Simulation summary

* hexagonal Sc3Ir2CoSn3 (P-62m), titanium atom occupying a scandium lattice site, substitution level 1/9: r²SCAN substitution energy 0.6 eV
* α-TeO2, chromium atom occupying a tellurium lattice site, substitution level 1/8: r²SCAN (remark: doubtful: the cell isn't fully relaxed) substitution energy -1.7 eV
* thoreaulite (Ta2SnO6), iron atom occupying a tantalum lattice site, substitution level 1/8: r²SCAN substitution energy 7.7 eV
* rhombohedral SrHgO2 (R-3m), bismuth atom occupying a mercury lattice site, substitution level 1/7: HSE06 (remark: doubtful: it includes the strain energy of another functional's geometry) substitution energy 0.4 eV
* cubic CrRh3 (Pm-3m), molybdenum atom occupying a chromium lattice site, substitution level 1/8: HSE06 substitution energy -0.5 eV
* triclinic BiAs2S4 (P1), tellurium atom occupying a bismuth lattice site (site 1 of 2), substitution level 1/4: PBEsol+D3(BJ) (remark: doubtful: it includes the strain energy of another functional's geometry) substitution energy 2.0 eV
* hexagonal Zr5AlSb3 (P6_3/mcm), mercury atom occupying an aluminum lattice site, substitution level 1/4: PBEsol substitution energy 0.3 eV
* 2H-WSe2, iridium atom occupying a tungsten lattice site, substitution level 1/8: PBEsol (remark: doubtful: it includes the strain energy of another functional's geometry) substitution energy 2.9 eV
* NiAs-type AlP, arsenic atom occupying an aluminum lattice site, substitution level 1/18: LAK (remark: doubtful: it includes the strain energy of another functional's geometry) substitution energy 2.1 eV
* monoclinic Sn6AsTe3S2 (C2/m), titanium atom occupying a tin lattice site (site 1 of 2), substitution level 1/18: r²SCAN (remark: doubtful: it includes the strain energy of another functional's geometry) substitution energy -2.0 eV
* hexagonal MgAlB4 (P6/mmm), thallium atom occupying an aluminum lattice site, substitution level 1/4: LDA (remark: doubtful: it includes the strain energy of another functional's geometry) substitution energy 5.2 eV
* Ni6In2SnSb (P2), Pb substituting for In (site 2 of 2), 1 in 6: r²SCAN substitution energy 0.4 eV